Simulation summary

| Crystal | Symmetry | System | Method | Remark | Result |
|---|---|---|---|---|---|
| As-doped Si3Ge (P-4m2, 1.5×10²¹ cm⁻³, 12.5% of Ge sites substituted) | - | ordered alloy, periodically repeated neutral dopants, lattice constants fixed at the undoped r2SCAN values, no SOC | LAK on r²SCAN geometries | not checked against measurements | Fermi-surface band velocity as a fraction of the undoped band's, corrected for folding by the dopant superlattice 1; fraction of spectral weight remaining in the unfolded band at the Fermi surface (FS) 93 %; As contribution to the band at the Fermi level 8.3 %; host band weight on the substitution site before doping (at the Fermi surface) 4.4 % |
| amorphous SiO2 slab bearing 4.1 surface Si-CH3 groups per nm² | - | RuO4 adsorbed, supercell area 1.45 nm², p_gas = 10 Pa | transition-state theory on rev-vdW-DF2//r²SCAN+rVV10 | not checked against measurements; a lower, reacted state exists; one patch of a glass that a learned potential made; the slab may have a lower form | log10 θ_mol,eq (fractional, non-reactive) at 250 °C -7.9 |
| zinc-blende AlP | F-43m, No. 216 | point defect F_P, charge state +2, F relaxed off-center | DFT-HSE06 | - | interatomic distance from F to each of its 2 nearest Al among the neighbours of F and of its original site 1.92 Å; spring constant for stretching between fluorine and each of the 2 closest aluminum atoms adjacent to it or to its initial position 2.1 eV/Å²; distance r(F–Al) to the 3rd–4th nearest Al (counting atoms neighbouring F or its initial position) 3.48 Å; F–Al stretching force constant for the 3rd to 4th nearest Al among the neighbors of F and of its initial site -0.4 eV/Å² |
| amorphous Si3N4 with surface densities of 4.3 NH2 and 4.3 NH per nm² | - | PCl3 adsorbed, cell footprint 1.16 nm² | rev-vdW-DF2//r²SCAN+rVV10 | not checked against measurements; one patch of a glass that a learned potential made; the adsorbed molecule has a nearly broken bond; the slab has a lower form | molecular ΔE_ads (negative for binding) -0.86 eV |
| single silicon atom on the clean, distorted (100) face of cubic TaN | - | - | rev-vdW-DF2 | the adatom is metastable, as it's lower once it enters or rearranges the surface; a soft, vacancy-free slab, unlike the real crystal | adatom–N bond length (shortest) at the most stable site 1.87 Å; height h at the preferred adsorption site, above the top atom of the clean surface 1.31 Å; Bader charge in the ground-state adsorption site 0.08 e; adatom local spin magnetic moment, magnitude, by Hirshfeld analysis at the energetically most favorable site 0.00 μB |
| SiCl2(ads) on surface-fluorinated α-phase Al2O3(0001) with 15.3 bridging F per 100 Å² | - | 0.73 intact molecules per nm² | r²SCAN+rVV10 | - | net atoms-in-molecules (Bader) charge on the adsorbate 0.03 e; shift in the local vacuum level above the surface upon adsorption 0.04 eV |
| RuO4 adsorbed on the clean Rh(111) surface | - | 1.01 intact molecules per nm² | vdW-DF2 | the same calculation in r2SCAN+rVV10 missed its lab check; partly dissociated, with a bond stretched by over 18%; at best metastable, as a reacted form is lower in r2SCAN+rVV10 | adsorption energy (negative if bound) -2.20 eV |
| gas-phase ion-pair dissociation e⁻ + CoOBr → CoBr⁺ + O⁻ + e⁻ | - | - | B2GP-PLYP-D3(BJ)//ωB97X-D3(BJ) | not checked against measurements | thermodynamic threshold (T = 0 K) 11.55 eV |
| hexagonal La2O3 | P-3m1 | Mn on La's site, net spin 1 μB at charge +3 and 2 μB at charge +2 | DFT-HSE06 | the spin is unsure; may be a broken-symmetry spin state; the host itself traps this carrier about as well | (3+/2+) charge transition level above the VBM 0.49 eV; (3+/2+) charge transition level below the CBM 4.75 eV |
| cubic RhAl | Pm-3m, No. 221 | copper on a rhodium site at an antiphase domain boundary lying on (110), displacement vector 1/2[1-11], after lateral displacement from the ideal structure | DFT-r2SCAN | - | Bader charge of Cu at the site nearest the fault plane -0.69 e; nearest-neighbor distance of Cu on the site nearest the fault plane 2.59 Å; net atomic charge of Cu from Bader analysis, far from the fault -0.88 e; shortest bond length of Cu in the bulk-like region away from the fault 2.569 Å; relaxation volume at a bulk-like site far from the fault plane -0.2 Å^3 |
| surface reaction TiBr4* + SiH3* ⟶ TiBr3* + SiH3Br* on the Si-terminated C54-TiSi2(111) slab | - | - | r²SCAN+rVV10//rev-vdW-DF2 | the same calculation in rev-vdW-DF2 missed its lab check | reaction barrier referenced to the separately adsorbed reactants 0.53 eV |
| amorphous InGaZnO4 with 6.9 OH per nm² | - | MoO2Cl2 adsorbed on a full inhibitor layer of (dimethylamino)trimethylsilane (bound by SiMe3(NMe2) + H* → SiC3H9* + C2H7N; 3.4 per nm²), less one molecule per cell,, 1.16 nm² cell | HSE06-D3(BJ)//r²SCAN+rVV10 | not checked against measurements; one patch of a glass that a learned potential made; the slab has a lower form | molecular ΔE_ads (negative for binding) -1.55 eV |
| selenium–hafnium neutral-atom pair in isolation | - | lowest electronic state found, relative to the separated-atom limit | scalar-relativistic Hartree-Fock | not checked against measurements | V(r = 0.35 Å) 8427.0 eV; V(r = 0.4 Å) 5715.4 eV; V(r = 0.45 Å) 4017.4 eV; V(r = 0.5 Å) 2893.6 eV; V(r = 0.6 Å) 1530.0 eV; V(r = 0.7 Å) 843.8 eV |
| CsCl-type RuAl | - | relaxed using the r2SCAN functional | PBEsol + Boltzmann transport with a constant mean free path | the same calculation in r2SCAN missed its lab check | nH(295 K) from the magnitude of the mean Hall coefficient 4.50 ×10²² cm⁻³; ratio of Hall mobility to mean free path (in nm) at 295 K 2.49 cm²/(V s) |
| surface reaction [Mo(CH3C(CH2)(CH3)N)((CH3)3CN)]_ad → [Mo((CH3)3CN)]_ad + [CH3C(CH2)(CH3)N]_ad on the (111) facet of Mo | - | - | RPBE//rev-vdW-DF2 | - | activation energy from the adsorbed reactant 1.29 eV |
| gas-phase ion-pair dissociation e⁻ + IrFCl → IrF⁺ + Cl⁻ + e⁻ | - | - | B2GP-PLYP-D3(BJ)//ωB97X-D3(BJ) | not checked against measurements | thermodynamic threshold (T = 0 K) 9.97 eV |